Calculated properties

| compound | symmetry | functional | result |
|---|---|---|---|
| Te2SO7 | Pmn2_1, No. 31 | r2SCAN+rVV10 | depth of the self-trapped hole's level 2.04 eV; hole self-trapping energy 0.509 eV |
| Ba2CaTeO6 | Fm-3m | r2SCAN+rVV10 | depth of the self-trapped hole's level 1.66 eV; hole self-trapping energy 0.44 eV |
| Na2GeS3 | P21/c | r²SCAN | depth of the self-trapped hole's level 0.92 eV; hole self-trapping energy 0.25 eV |
| Cs2SiB4O9 | C2, No. 5 | r²SCAN | depth of the self-trapped hole's level 2.76 eV; hole self-trapping energy 1.30 eV |
| LuBi2O4Br | P4/mmm, No. 123 | r²SCAN | depth of the self-trapped hole's level 0.62 eV; hole self-trapping energy 0.036 eV |
| BaZn(SeO3)2 | P2_1/c, No. 14 | r2SCAN+rVV10 | depth of the self-trapped hole's level 1.72 eV; hole self-trapping energy 0.635 eV |
| ZrGe2O6 | P-31m, No. 162 | r²SCAN | depth of the self-trapped hole's level 1.99 eV; hole self-trapping energy 0.737 eV |
| La3Al5O12 garnet | - | r²SCAN | depth of the self-trapped hole's level 1.84 eV; hole self-trapping energy 0.44 eV; depth of the level of a hole self-trapped on O 1.84 eV |
| NaBiTi2O6 | R3 | r²SCAN | depth of the self-trapped hole's level 1.30 eV; hole self-trapping energy 0.561 eV |
| Bi2O2(SO4) | C2/c, No. 15 | r²SCAN | depth of the self-trapped hole's level 0.99 eV; hole self-trapping energy 0.29 eV |
| In2(N2H6)F8·2H2O | P-1, No. 2 | r2SCAN+rVV10 | depth of the self-trapped hole's level 5.63 eV; hole self-trapping energy 2.018 eV |
| TlTaO3 | C2/m, No. 12 | r²SCAN | depth of the self-trapped hole's level 1.18 eV; hole self-trapping energy 0.39 eV |
| TiSiO4 | F-43m | r²SCAN | depth of the self-trapped hole's level 1.15 eV; hole self-trapping energy 0.411 eV |
| Na2SnTeO6 | P2_1/c, No. 14 | r²SCAN | depth of the self-trapped hole's level 1.53 eV; hole self-trapping energy 0.52 eV |
| Cs3AcF6 | P2_1/c, No. 14 | r²SCAN | depth of the self-trapped hole's level 4.63 eV; hole self-trapping energy 1.627 eV |
| wolframite-type indium orthoniobate | - | r²SCAN | depth of the self-trapped hole's level 1.67 eV; hole self-trapping energy 0.57 eV |